Calculated properties

crystal; space group; system; functional; remark; principal ¹¹⁹Sn hyperfine coupling constant of smallest magnitude [MHz]; intermediate-magnitude principal value of the ¹¹⁹Sn hyperfine tensor [MHz]; principal ¹¹⁹Sn hyperfine coupling constant of largest magnitude [MHz]
rutile SnO2; P42/mnm; In on Sn's site, charge +1, spin 1, about C2v symmetry, nucleus: Sn with 6 O at 2.00 to 2.17 Å, 2.17 Å from the atom with the most spin, mean of 2 alike; HSE; the isotropic part lacks core polarization; 56.4; 58.5; 64.3